Calculated properties

Compound, Space group, System, Theory, Remark, Result
BaMg11Zn, C2/m, "neutral barium-site vacancy, supercell of 52 atoms", HSE06 hybrid DFT, -, density of electronic states g(E) within roughly 0.4 eV on either side of the Fermi level 0.401 states/eV per atom
AlCl3, R-3, "two-dimensional structure, 4-layer-thick film", rVV10, doubtful, mh* (harmonic average over directions) 2.163 mₑ
Co3FePd3(010), Imm2, 8.9-Å-thick slab, DFT (PBEsol), -, surface energy per unit area 2.37 J/m2
BaH3N3Sr5, P31m, -, DFT (PBEsol), -, formation energy from the elements -0.65 eV per atom